First-principles data

compound, system, functional, remark, result
"unsupported ultrathin film of alpha-phase Al2O3 (corundum, R-3c) consisting of 7 cation layers parallel to (0001)", "indexed on a 4.8 × 4.8 × 13.0 Å cell, 2×2 cell, bare, doped with 2 N for O and 1 O vacancy per 78 Å² cell, dopants in the second cation layer", r²SCAN on r²SCAN+rVV10 geometries, not checked against measurements; includes a move of the O vacancy to the surface, "energy of solution of nitrogen from NH3, releasing H2O 3.794 eV per N; change in vacuum-level discontinuity on dopant incorporation (surface near the dopants minus remote surface) 0.91 eV"
a free-standing (101) film of 6 cation layers cut from anatase (I41/amd) TiO2, "2×1 cell, bare, doped with 2 N for O and 1 O vacancy per 39 Å² cell, dopants in the middle layers", r²SCAN on r²SCAN+rVV10 geometries, not checked against measurements, "energy of solution of nitrogen from NH3, releasing H2O 2.634 eV per N; vacuum-level step change abs(ΔE_vac(doped) − ΔE_vac(undoped)) 0.05 eV"
"substrate-free ZrO2 film 6 cation layers thick, cut parallel to the (111) plane of the monoclinic P21/c crystal", "bare, doped with 2 N for O and 1 O vacancy per 49 Å² cell, dopants in the outermost cation layer", PBEsol on r²SCAN+rVV10 geometries, not checked against measurements, "energy of solution of nitrogen from NH3, releasing H2O 2.394 eV per N; change in vacuum-level discontinuity on dopant incorporation (surface near the dopants minus remote surface) -0.63 eV"
free-standing wurtzite (P6_3mc) ZnO(10-10) slab with 6 cation layers, "2×1 cell, bare, doped with 2 N for O and 1 O vacancy per 34 Å² cell, dopants in the outermost cation layer", r²SCAN on r²SCAN+rVV10 geometries, not checked against measurements, "energy of solution of nitrogen from NH3, releasing H2O 2.161 eV per N; change in vacuum-level discontinuity on dopant incorporation (surface near the dopants minus remote surface) -0.58 eV"
freestanding rutile-type SnO2 (P42/mnm) nanosheet with (110) faces and a thickness of 6 cation layers, "2×1 cell, bare, doped with 2 N for O and 1 O vacancy per 43 Å² cell, dopants in the middle layers", LDA on r²SCAN+rVV10 geometries, not checked against measurements, "energy of solution of nitrogen from NH3, releasing H2O 2.853 eV per N; vacuum-level step change abs(ΔE_vac(doped) − ΔE_vac(undoped)) 0.02 eV"